compound; space group; case; functional; remark; E_f [eV]
MgCd5S6; R3; neutral F interstitial, 24-atom cell, from the pure elements; SevenNet-l3i5 (machine-learned potential); -; -2.38
W3MoSi2C6; P3m1; neutral C vacancy (site 6 of 6), 48-atom cell, from the pure elements; PBEsol; -; 0.27
BaZnAlSi2; I-4m2; neutral Si vacancy, 25-atom cell, from the pure elements; PBEsol; -; 1.01
Be₁₂Nb; I4/mmm, tetragonal; neutral beryllium antisite on the niobium site, supercell size: 52 atoms, chemical potential limit: Nb-rich; r2SCAN+D3(BJ)+SOC; -; 3.87
In₄Al₃As₄Sb₃; Imm2, orthorhombic; neutral aluminum-site vacancy (site 1 of 3), pure-element reservoirs, 28-atom supercell; PBEsol; doubtful; 2.55
MoPAs; C2/m; neutral As vacancy, 36-atom cell, from the pure elements; r2SCAN; -; 1.90
Mn₂SnS₆; C2/m, monoclinic; neutral native manganese interstitial, pure-element reservoirs, 27-atom supercell; BEEF-vdW; doubtful: it includes the strain energy of another functional's geometry; -0.86
V₂Ru; P3̄m1, trigonal; neutral vanadium-site vacancy (next to 8 V), supercell size: 36 atoms, chemical potential limit: V-rich; PBEsol; -; 2.49